Simulation summary

According to HSE06, Lu substituting for Sr in Sr2SnO4 [Cmce] (1 in 8) (remark: doubtful: it includes the strain energy of another functional's geometry) has a substitution energy of 0.58 eV. According to SCAN+rVV10, a Sb dopant on a Bi site in cubic intermetallic BaInBi<sub>4</sub> [F-43m, no. 216] (25% Sb substitution) (remark: doubtful: the cells may differ in a second way, such as a distortion that only some of them made, so their differences needn't come from the stated change) has a density of states within about 0.4 eV of the Fermi level of 0.440 states/eV per atom. According to DD-RSH-CAM, SrB2PbO6 [R-3] has a calculated gap between filled and empty levels of 5.342 eV. According to SevenNet-0 (machine-learned potential), the (010) facet of orthorhombic indium bismuth telluride InBiTe [Pnma, no. 62] (4.4 Å thick film) has a surface energy of 0.25 J/m2. At the r²SCAN level, Fe7PdB4 [Amm2] (far pair) shows a density of states within about 0.4 eV of the Fermi level of 0.451 states/eV per atom, a spin polarisation near the Fermi level of -41.47 %, a net spin moment of the cell of 33.06 μB, a largest spin moment on one atom of 2.663 μB and an interaction energy of the pair (negative for attraction) of -0.016 eV. At the PBEsol level, rhombohedral intermetallic Mg<sub>4</sub>Cu<sub>2</sub>Zn [R-3m, no. 166] shows a formation energy of -0.02 eV/atom. According to r2SCAN+D3(BJ)-ATM+SOC, a neutral N vacancy in SrLaRh2N2 [P-4m2] (24-atom cell, from the pure elements) (remark: doubtful) has a formation energy of 3.16 eV. At the PBEsol level, a Ni dopant on a Co site in cubic calcium cobalt copper oxide CaCo<sub>4</sub>Cu<sub>3</sub>O<sub>12</sub> [Im-3, no. 204] (1 out of 8) shows a density of states within about 0.4 eV of the Fermi level of 0.666 states/eV per atom, a spin polarisation near the Fermi level of -18.41 %, a net spin moment of the cell of 3.687 μB and a largest spin moment on one atom of 0.376 μB. According to PBEsol, the (10-10) facet of trigonal intermetallic Pt<sub>3</sub>Pd<sub>2</sub>Cu [P-3m1, no. 164] (7.1 Å thick film) has a surface energy of 2.11 J/m2. At the r²SCAN level, Sn5HgSe6 [C2/m] (remark: doubtful: it includes the strain energy of another functional's geometry) shows a formation energy of -0.35 eV/atom. According to HSE06, cubic In<sub>6</sub>AlGaPtO<sub>8</sub> [F-43m, no. 216] has an elastic Debye temperature of 396.6 K. At the MS-B86bl level, a (001) thin film of barium lanthanum oxide Ba<sub>2</sub>LaO<sub>3</sub> (ca. 12 Å thick, in the ordered crystal's own setting, outermost Ba sites occupied by Ca) shows a density of states within about 0.2 eV of the Fermi level of 0.355 states/eV per atom.